Relaxed structures from a DFT study of Se on As's site at the As core of the 30° Shockley partial in GaAs (F-43m)

They can include metastable forms and reference structures, such as a clean host or a free molecule. Learned potentials proposed many of the starting structures, and made any amorphous part.

The defect in the dipole's cell (As287Ga288Se, charge -1), relaxed in r2SCAN:
576
Lattice="21.4436 -19.6645 0.9696 20.3312 19.6645 -0.8532 0 0 16.0337" pbc="T T T"
As 12.497 9.406 -0.362
Ga 28.734 10.251 -0.283
As 17.189 6.125 -0.186
As 24.156 6.131 -0.152
Ga 19.51 6.938 -0.152
Ga 26.462 6.951 -0.205
As 19.492 9.395 -0.164
As 26.435 9.408 -0.207
Ga 14.83 10.215 -0.235
Ga 21.809 10.214 -0.156
As 14.857 12.676 -0.205
Ga 17.243 3.668 -0.12
Ga 24.219 3.677 -0.1
As 21.82 12.67 -0.119
Ga 17.189 13.487 -0.13
Ga 24.134 13.496 -0.146
As 24.176 15.95 -0.07
As 17.252 15.942 -0.043
Ga 19.583 16.776 -0.014
As 12.76 -0.422 0.126
Ga 15.072 0.401 0.058
Ga 26.861 -2.858 0.234
Ga 13.004 -2.844 0.266
As 31.643 -3.586 0.393
Ga 10.69 -6.221 0.477
Ga 31.625 -6.069 0.493
Se 10.634 -3.678 0.489
As 8.377 -6.964 0.603
Ga 6.154 -2.873 0.727
Ga 33.999 -2.809 0.862
As 6.334 -0.42 0.864
Ga 4.044 0.422 0.952
As 41.204 -0.426 1.11
Ga 38.922 0.412 1.168
As 4.241 2.879 1.204
As 34.159 -0.366 1.282
Ga 6.596 3.687 1.273
As 6.643 6.147 1.367
Ga 34.489 3.746 1.507
As 34.529 6.188 1.536
Ga 8.989 6.927 1.549
Ga 11.33 10.253 1.615
As 11.387 2.79 1.679
As 32.188 2.997 1.675
As 13.679 6.113 1.72
Ga 29.909 7.003 1.671
As 29.891 9.446 1.696
Ga 13.71 3.647 1.799
Ga 27.679 3.683 1.848
As 27.623 6.14 1.79
Ga 16.006 6.935 1.803
As 15.999 9.396 1.783
As 22.964 9.393 1.844
Ga 18.325 10.211 1.838
Ga 25.273 10.211 1.81
As 25.268 12.661 1.847
As 18.429 2.855 1.904
As 25.382 2.858 1.908
Ga 20.741 3.67 1.915
As 20.68 6.123 1.859
Ga 22.992 6.939 1.852
As 18.344 12.669 1.875
Ga 20.666 13.492 1.894
As 23.221 -0.419 2.042
As 30.041 -0.409 1.952
Ga 18.564 0.405 2.04
Ga 25.52 0.404 2.005
As 20.721 15.948 1.978
Ga 23.042 16.788 1.96
As 16.265 -0.415 2.07
Ga 11.55 0.355 2.127
As 18.729 -16.789 2.211
Ga 21.044 -15.96 2.179
As 21.044 -3.686 2.184
Ga 16.389 -2.863 2.194
Ga 23.356 -2.871 2.187
As 21.109 -13.504 2.253
Ga 16.501 -12.671 2.312
Ga 23.431 -12.685 2.264
As 16.507 -10.221 2.332
As 23.453 -10.228 2.289
Ga 18.816 -9.406 2.289
Ga 25.779 -9.417 2.333
As 18.794 -6.954 2.269
As 25.77 -6.959 2.304
Ga 14.164 -6.149 2.334
Ga 21.106 -6.138 2.254
As 14.085 -3.7 2.287
As 28.053 -3.68 2.282
Ga 30.373 -2.822 2.319
Ga 11.87 -9.418 2.443
Ga 28.096 -6.137 2.376
Ga 32.167 0.656 2.375
As 30.452 -10.258 2.48
As 11.858 -6.961 2.473
As 32.794 -6.934 2.534
Ga 7.239 -6.186 2.65
As 7.231 -3.749 2.711
Ga 9.47 -2.827 2.707
Ga 35.136 -6.15 2.757
As 35.19 -3.692 2.844
Ga 37.547 -2.891 2.94
As 2.869 -0.412 2.949
Ga 7.465 0.411 2.907
Ga 0.574 0.417 3.018
As 37.782 -0.438 3.152
Ga 35.501 0.364 3.249
As 9.621 -0.518 3.273
As 7.748 2.851 3.291
As 35.616 2.853 3.46
Ga 10.133 3.579 3.604
As 10.156 6.069 3.591
Ga 33.377 7 3.552
As 12.494 9.402 3.647
Ga 31.083 3.851 3.688
As 31.05 6.267 3.679
Ga 12.484 6.923 3.696
Ga 28.734 10.22 3.728
As 14.931 2.838 3.838
As 28.841 2.863 3.84
As 17.19 6.124 3.822
Ga 26.462 6.947 3.802
As 19.49 9.393 3.844
As 26.43 9.397 3.802
Ga 14.825 10.217 3.774
As 14.848 12.681 3.805
As 21.915 2.852 3.929
Ga 17.245 3.67 3.888
Ga 24.217 3.67 3.906
As 24.158 6.124 3.854
Ga 19.51 6.938 3.856
Ga 21.807 10.212 3.853
As 21.815 12.667 3.889
Ga 17.181 13.489 3.882
Ga 24.127 13.492 3.868
As 24.164 15.947 3.946
As 19.758 -0.416 4.045
Ga 22.054 0.401 4.032
Ga 28.913 0.381 3.976
As 17.238 15.945 3.976
Ga 19.569 16.779 3.997
As 26.629 -0.422 4.052
Ga 15.124 0.389 4.086
As 22.188 -16.784 4.174
Ga 17.578 -15.966 4.233
Ga 24.522 -15.96 4.185
As 17.566 -3.688 4.198
As 24.533 -3.693 4.215
Ga 19.87 -2.867 4.171
Ga 26.85 -2.867 4.25
As 12.842 -0.43 4.151
As 17.642 -13.507 4.298
As 24.589 -13.502 4.268
Ga 19.953 -12.686 4.265
Ga 26.924 -12.69 4.334
As 19.97 -10.229 4.29
Ga 15.35 -9.409 4.344
Ga 22.287 -9.413 4.289
As 15.327 -6.961 4.329
As 22.27 -6.958 4.267
Ga 17.631 -6.139 4.27
Ga 24.59 -6.147 4.293
Ga 12.952 -2.87 4.311
As 13.044 -10.225 4.422
As 26.953 -10.226 4.352
As 29.299 -6.935 4.407
As 31.658 -3.584 4.398
Ga 29.288 -9.41 4.458
Ga 10.704 -6.213 4.525
Ga 31.629 -6.068 4.499
As 8.394 -7.004 4.622
As 10.699 -3.786 4.556
Ga 6.136 -2.869 4.758
Ga 34.037 -2.846 4.855
As 6.267 -0.408 4.897
Ga 32.249 0.652 4.859
Ga 3.995 0.423 4.992
As 41.166 -0.42 5.121
Ga 38.874 0.412 5.199
As 4.226 2.88 5.222
As 34.369 -0.432 5.277
Ga 6.581 3.686 5.288
As 6.638 6.146 5.382
Ga 34.509 3.752 5.48
As 34.535 6.192 5.534
As 32.225 2.976 5.637
Ga 8.985 6.924 5.558
Ga 11.327 10.252 5.623
As 11.374 2.765 5.689
As 13.674 6.1 5.727
Ga 29.902 7.002 5.713
As 29.893 9.437 5.72
Ga 13.709 3.629 5.801
Ga 27.669 3.682 5.827
As 27.617 6.137 5.799
Ga 16.002 6.928 5.809
As 15.995 9.389 5.789
Ga 18.322 10.204 5.845
Ga 25.27 10.201 5.818
As 30.239 -0.351 5.947
As 18.441 2.856 5.909
As 25.375 2.855 5.916
Ga 20.749 3.671 5.923
As 20.683 6.124 5.866
Ga 22.993 6.936 5.858
As 22.961 9.388 5.852
As 25.26 12.649 5.856
As 18.34 12.661 5.881
Ga 20.659 13.486 5.902
Ga 18.619 0.407 6.044
Ga 25.484 0.401 6.041
As 20.708 15.94 5.984
Ga 23.021 16.781 5.97
As 16.343 -0.425 6.068
As 23.196 -0.423 6.063
As 18.716 -16.788 6.223
Ga 21.034 -15.959 6.19
As 21.04 -3.688 6.191
Ga 16.424 -2.875 6.207
Ga 23.35 -2.874 6.196
Ga 11.613 0.338 6.165
As 21.104 -13.502 6.263
Ga 16.505 -12.668 6.315
Ga 23.427 -12.682 6.273
As 16.506 -10.219 6.339
As 23.452 -10.224 6.298
Ga 18.815 -9.405 6.297
Ga 25.78 -9.41 6.345
As 18.791 -6.954 6.277
As 25.777 -6.95 6.314
Ga 14.174 -6.167 6.345
Ga 21.102 -6.139 6.262
As 14.138 -3.72 6.28
As 28.074 -3.66 6.287
Ga 30.4 -2.784 6.318
Ga 28.105 -6.122 6.383
As 30.45 -10.261 6.49
Ga 11.89 -9.475 6.455
As 11.894 -7.049 6.464
As 32.79 -6.935 6.545
Ga 7.23 -6.201 6.643
Ga 9.543 -3.021 6.617
As 7.231 -3.765 6.723
Ga 35.129 -6.149 6.775
As 35.173 -3.69 6.879
Ga 37.524 -2.878 6.958
As 2.814 -0.418 6.961
Ga 0.543 0.422 7.019
Ga 7.336 0.41 6.967
As 9.521 -0.628 7.229
As 37.698 -0.417 7.196
Ga 35.405 0.446 7.332
As 7.753 2.837 7.3
As 35.594 2.906 7.481
Ga 10.15 3.578 7.619
As 10.154 6.066 7.599
Ga 33.38 6.969 7.568
Ga 31.083 3.725 7.676
As 31.071 6.175 7.679
Ga 12.485 6.922 7.701
As 12.493 9.4 7.653
Ga 28.725 10.229 7.734
As 14.947 2.844 7.84
As 28.81 2.883 7.839
As 17.195 6.128 7.829
Ga 26.458 6.939 7.812
As 26.429 9.389 7.81
Ga 14.826 10.21 7.781
As 14.852 12.672 7.811
Ga 28.995 0.438 7.912
As 21.918 2.852 7.94
Ga 17.258 3.675 7.891
Ga 24.22 3.672 7.916
As 24.153 6.124 7.864
Ga 19.514 6.94 7.863
As 19.489 9.394 7.853
Ga 21.805 10.209 7.861
As 21.808 12.663 7.899
Ga 17.183 13.484 7.886
Ga 24.118 13.485 7.874
As 26.695 -0.41 8.032
As 17.242 15.94 7.974
As 24.145 15.936 7.952
Ga 19.569 16.775 8.005
As 12.955 -0.46 8.103
As 19.759 -0.418 8.073
Ga 15.204 0.402 8.052
Ga 22.048 0.401 8.057
As 22.181 -16.782 8.184
Ga 17.575 -15.958 8.248
Ga 24.513 -15.953 8.198
As 17.582 -3.694 8.218
As 24.538 -3.685 8.222
Ga 19.88 -2.869 8.188
As 17.637 -13.5 8.31
As 24.584 -13.497 8.278
Ga 19.95 -12.682 8.275
As 19.968 -10.225 8.3
Ga 22.286 -9.409 8.299
As 15.331 -6.973 8.344
As 22.271 -6.953 8.276
Ga 17.633 -6.145 8.285
Ga 24.592 -6.14 8.301
Ga 12.99 -2.914 8.288
Ga 26.858 -2.859 8.251
Ga 26.922 -12.696 8.35
As 13.048 -10.257 8.447
As 26.951 -10.23 8.364
Ga 15.348 -9.422 8.357
As 29.295 -6.937 8.417
As 31.642 -3.585 8.41
Ga 29.285 -9.412 8.467
Ga 10.736 -6.306 8.486
Ga 31.624 -6.068 8.51
As 10.763 -3.902 8.496
As 8.396 -7.003 8.62
Ga 6.113 -2.888 8.753
Ga 33.999 -2.807 8.878
As 6.152 -0.423 8.924
Ga 3.908 0.435 9.001
As 41.175 -0.425 9.125
Ga 38.901 0.413 9.182
As 4.219 2.881 9.231
As 34.163 -0.364 9.298
Ga 6.593 3.661 9.307
As 6.64 6.128 9.395
Ga 34.488 3.746 9.53
As 34.527 6.188 9.565
Ga 8.985 6.919 9.569
Ga 11.327 10.25 9.63
As 11.428 2.795 9.69
As 32.188 2.996 9.694
As 13.689 6.123 9.732
Ga 29.908 6.993 9.689
As 29.895 9.431 9.711
As 9.578 -0.633 9.799
Ga 13.742 3.663 9.805
As 27.621 6.134 9.808
Ga 16.015 6.941 9.818
As 16.001 9.399 9.799
Ga 25.273 10.208 9.822
As 18.44 2.858 9.918
As 25.381 2.856 9.926
Ga 20.747 3.673 9.931
Ga 27.677 3.678 9.867
As 20.683 6.125 9.875
Ga 22.994 6.939 9.868
As 22.965 9.392 9.86
Ga 18.325 10.212 9.855
As 18.339 12.668 9.893
As 25.27 12.658 9.857
Ga 20.658 13.488 9.913
As 30.042 -0.408 9.97
Ga 25.519 0.403 10.028
As 20.705 15.942 9.998
Ga 23.02 16.779 9.98
As 16.324 -0.421 10.088
As 23.22 -0.419 10.07
Ga 11.776 0.373 10.057
Ga 18.604 0.409 10.064
As 18.719 -16.788 10.229
Ga 21.033 -15.955 10.2
As 21.045 -3.685 10.208
Ga 16.426 -2.871 10.215
Ga 23.356 -2.87 10.208
As 21.103 -13.5 10.271
Ga 16.5 -12.671 10.333
Ga 23.424 -12.681 10.284
As 23.449 -10.225 10.307
Ga 18.814 -9.406 10.31
As 18.793 -6.954 10.293
As 25.768 -6.957 10.323
Ga 21.104 -6.138 10.275
As 14.142 -3.717 10.292
As 28.051 -3.679 10.299
Ga 30.372 -2.821 10.336
As 16.505 -10.221 10.356
Ga 25.776 -9.415 10.355
Ga 14.172 -6.165 10.353
Ga 28.094 -6.136 10.393
Ga 9.576 -3.015 10.438
Ga 32.169 0.655 10.394
As 30.45 -10.265 10.497
Ga 11.889 -9.472 10.471
As 11.891 -7.044 10.483
As 32.792 -6.937 10.55
Ga 7.24 -6.183 10.638
As 7.258 -3.743 10.709
Ga 35.134 -6.152 10.774
As 35.187 -3.693 10.862
Ga 7.494 0.364 10.868
Ga 37.543 -2.892 10.96
As 2.781 -0.421 10.984
Ga 0.513 0.422 11.046
As 37.781 -0.439 11.176
Ga 35.501 0.363 11.271
As 7.808 2.801 11.3
As 35.614 2.852 11.483
Ga 10.183 3.574 11.629
As 10.166 6.065 11.603
Ga 33.377 7.001 11.59
Ga 31.083 3.851 11.709
As 31.05 6.267 11.7
Ga 12.492 6.928 11.71
As 12.496 9.405 11.662
Ga 28.736 10.224 11.733
As 17.196 6.13 11.838
Ga 26.463 6.949 11.817
As 26.433 9.399 11.815
Ga 14.827 10.219 11.791
As 14.848 12.683 11.823
As 14.941 2.854 11.851
As 21.914 2.854 11.949
As 28.841 2.864 11.859
Ga 17.255 3.676 11.901
Ga 24.216 3.671 11.925
As 24.158 6.125 11.871
Ga 19.514 6.941 11.872
As 19.493 9.396 11.861
Ga 21.81 10.214 11.868
As 21.818 12.668 11.904
Ga 17.181 13.489 11.901
Ga 24.13 13.494 11.875
Ga 28.914 0.382 11.996
As 17.237 15.945 11.996
As 24.177 15.946 11.952
Ga 19.567 16.777 12.02
As 12.858 -0.429 12.123
As 19.751 -0.414 12.087
As 26.63 -0.421 12.073
Ga 15.133 0.406 12.055
Ga 22.05 0.402 12.062
As 22.177 -16.782 12.193
Ga 24.513 -15.954 12.209
As 17.572 -3.685 12.234
As 24.533 -3.691 12.236
Ga 19.875 -2.865 12.201
Ga 17.574 -15.966 12.254
As 17.64 -13.507 12.319
As 24.584 -13.497 12.287
Ga 19.951 -12.685 12.286
As 19.968 -10.228 12.31
Ga 22.285 -9.411 12.309
As 22.27 -6.957 12.287
Ga 17.632 -6.137 12.297
Ga 24.589 -6.144 12.312
Ga 12.964 -2.877 12.267
Ga 26.85 -2.866 12.269
Ga 26.924 -12.699 12.358
As 26.953 -10.232 12.37
Ga 15.349 -9.408 12.371
As 15.327 -6.959 12.358
As 29.298 -6.937 12.423
As 31.657 -3.586 12.415
As 13.044 -10.223 12.473
Ga 29.287 -9.413 12.475
Ga 10.708 -6.208 12.463
Ga 31.629 -6.07 12.516
As 10.71 -3.778 12.458
As 8.399 -6.999 12.615
Ga 6.151 -2.862 12.749
Ga 34.037 -2.848 12.873
As 6.267 -0.406 12.882
Ga 32.251 0.65 12.878
Ga 3.993 0.418 12.96
As 41.157 -0.423 13.164
Ga 38.868 0.411 13.23
As 4.237 2.872 13.227
As 34.37 -0.434 13.298
Ga 6.611 3.642 13.3
As 6.649 6.117 13.391
Ga 34.509 3.751 13.504
As 34.536 6.192 13.564
Ga 8.99 6.919 13.571
Ga 11.328 10.251 13.639
As 11.418 2.798 13.711
As 32.226 2.976 13.656
As 13.688 6.124 13.743
Ga 29.904 7.014 13.731
As 29.889 9.454 13.735
As 9.447 -0.549 13.758
Ga 13.727 3.662 13.817
Ga 27.67 3.688 13.845
As 27.618 6.145 13.817
Ga 16.013 6.941 13.826
As 16.003 9.4 13.806
Ga 25.275 10.211 13.831
As 18.432 2.858 13.93
As 25.376 2.859 13.935
Ga 20.743 3.67 13.942
As 20.682 6.124 13.884
Ga 22.994 6.94 13.875
As 22.966 9.393 13.869
Ga 18.328 10.211 13.862
As 18.349 12.667 13.898
As 25.27 12.661 13.865
Ga 20.669 13.491 13.919
As 30.241 -0.351 13.965
As 20.725 15.945 13.999
Ga 23.045 16.785 13.979
As 16.264 -0.411 14.101
As 23.196 -0.422 14.087
Ga 11.624 0.357 14.093
Ga 18.566 0.407 14.072
Ga 25.484 0.404 14.061
As 18.715 -16.789 14.242
Ga 21.033 -15.959 14.21
As 21.041 -3.686 14.218
Ga 16.402 -2.859 14.228
Ga 23.352 -2.872 14.219
As 21.104 -13.503 14.281
Ga 16.506 -12.667 14.337
Ga 23.427 -12.682 14.293
As 23.454 -10.224 14.316
Ga 18.816 -9.405 14.319
As 18.793 -6.953 14.3
As 25.778 -6.95 14.33
Ga 21.104 -6.138 14.284
As 14.102 -3.698 14.288
As 28.076 -3.66 14.304
Ga 30.401 -2.785 14.335
As 16.508 -10.218 14.363
Ga 25.781 -9.41 14.36
Ga 14.167 -6.148 14.366
Ga 28.107 -6.123 14.399
Ga 9.494 -2.844 14.386
As 30.451 -10.265 14.503
Ga 11.871 -9.417 14.486
As 11.858 -6.959 14.48
As 32.79 -6.936 14.561
Ga 7.24 -6.184 14.632
As 7.26 -3.75 14.722
Ga 35.13 -6.15 14.794
As 35.174 -3.69 14.897
Ga 7.554 0.386 14.921
Ga 37.526 -2.88 14.978
As 2.868 -0.417 14.973
Ga 0.583 0.418 15.041
As 37.699 -0.42 15.225
As 7.788 2.831 15.325
Ga 35.406 0.442 15.354
As 35.598 2.901 15.5
Ga 10.16 3.594 15.632
As 10.163 6.079 15.614
Ga 33.373 6.99 15.585
Ga 31.084 3.73 15.693
As 31.07 6.183 15.696
Ga 12.491 6.93 15.72
Ga 28.998 0.441 15.928
As 14.923 2.848 15.863
As 28.812 2.887 15.856
As 26.699 -0.409 16.047
As 21.915 2.855 15.958
As 19.735 -0.416 16.088
Ga 22.032 0.403 16.072
As 22.194 -16.784 16.196
Ga 24.527 -15.96 16.207
As 17.561 -3.686 16.236
As 24.542 -3.685 16.24
Ga 19.866 -2.866 16.206
Ga 17.578 -15.961 16.266
As 17.641 -13.502 16.328
As 24.591 -13.502 16.292
Ga 19.953 -12.684 16.294
As 19.973 -10.227 16.317
Ga 22.29 -9.41 16.316
As 22.275 -6.955 16.293
Ga 17.628 -6.138 16.301
Ga 24.596 -6.141 16.317
Ga 26.929 -12.698 16.352
As 26.954 -10.232 16.373
Ga 15.344 -9.412 16.375
As 15.322 -6.96 16.361
As 29.296 -6.938 16.432
As 13.036 -10.224 16.465
Ga 29.288 -9.413 16.481
